Simulation summary

1. Ti2PdSb3 [P-4m2]: PBEsol bulk modulus 113 GPa
2. NbIrCuAl [P42/mmc]: PET-OMAD-S (machine-learned potential) atomic volume 14 Å3/atom
3. TiBi [Pm-3m]: LDA DOS within ~0.2 eV of EF 1.438 states/eV per atom, average band velocity magnitude at EF 3.077 10⁵ m/s
4. Ca2MnBr6 [R-3]: r2SCAN+rVV10 elastic stiffness coefficient c44 5.53 GPa, maximum local spin moment 4.520 μB, isotropic Poisson ratio (VRH) 0.269
5. CaPdO3 [P63/mmc]: HSE06 calculated smallest direct gap 3.469 eV, direction-averaged hole mass mh (harmonic mean) 2.099 m_e
6. Cu2MnGeS4 [I-42m], -1% biaxial strain in the (001) plane: rVV10 atomic volume 19 Å3/atom
7. Rb2Al2Se3S [P1], at 3 GPa: MACE-MPA-0 (machine-learned potential) atomic volume 28 Å3/atom
8. Bi3AlO [Pm-3m]: HSE06 calculated electronic band gap 0.0 eV
9. Hg2Ge2PAs3 [C2], +0.5% biaxial strain in the (001) plane: r2SCAN strain energy Es 0.407 meV/atom, average in-plane stress (tensile positive) 0.617 GPa
10. MgCN2 [R-3m], -1.5% biaxial strain in the (11-20) plane, other dimensions held: MACE-MPA-0 (machine-learned potential) strain energy Es 5.322 meV/atom, average in-plane stress (tensile positive) -5.042 GPa
11. MgScPt4Si2 [Amm2]: r2SCAN DOS within ~0.2 eV of EF 0.289 states/eV per atom
12. Sn3Br2I4 [P-3m1], at 6 GPa: GW (G0W0 from r2SCAN) calculated electronic band gap 1.9 eV
13. Pb4SnS5 [R-3m], +4.5% shear strain between [11-20] and [1-100]: SOGGA strain energy Es 5.662 meV/atom, shear component of the stress tensor 1.615 GPa
14. Rb3ClBr2 [P-3m1]: MACE-MPA-0+D3(BJ) (machine-learned potential) bulk modulus 14 GPa
15. PbSr4O5 [C2/m]: r2SCAN (remark: doubtful) direction-averaged hole mass mh (harmonic mean) 4.013 m_e
16. C11H15CuCl2N2O2 [P1], on the lattice of C11H15AuCl2N2O2: LDA calculated electronic band gap 0.6 eV